Simulation summary

| crystal | system | functional | remark | thermodynamically stable charge state for E_F at the InP valence band maximum [e] | stable charge state for the Fermi level at the InP conduction band minimum [e] |
|---|---|---|---|---|---|
| V_P near the interface of an Al₂O₃ layer on the In-terminated InP(001) surface | 1.9 Å into the InP from interface 2, the lower cation-terminated (001) face of InP against Al2O3, at a site bonded to 4 In | HSE06 | one site in one model; shallow levels aren't counted; the defect moves or rebonds away from this site; includes a wider rearrangement of the stack | 3 | 1 |
| V_P near the interface of a HfO₂ layer on the In-terminated InP(001) surface | 2.0 Å into the InP from interface 2, the lower cation-terminated (001) face of InP against HfO2, at a site bonded to 4 In | r2SCAN | one site in one model; shallow levels aren't counted; includes a wider rearrangement of the stack | 3 | -1 |